Computed values

Formula & Case & Functional & Remark & Transition level above valence band of In0.5Ga0.5As (+2/0) [eV] & Transition level below conduction band of In0.5Ga0.5As (+2/0) [eV] & Transition level above valence band of amorphous Al2O3 (+2/0) [eV] & Transition level below conduction band of amorphous Al2O3 (+2/0) [eV] & Transition level above valence band of In0.5Ga0.5As (+1/0) [eV] & Transition level below conduction band of In0.5Ga0.5As (+1/0) [eV] \\
\hline
Ga_As defect near the Al₂O₃-on-In₀.₅Ga₀.₅As(110) interface & depth 3.1 Å into In₀.₅Ga₀.₅As from interface 1 (top In₀.₅Ga₀.₅As(110)/Al₂O₃ interface), bonded to 2 Ga and 2 In & HSE06 & one site in one model; one charge is only metastable; this method missed its lab check & -0.01 & 0.53 & 4.07 & 1.37 & -0.08 & 0.60 \\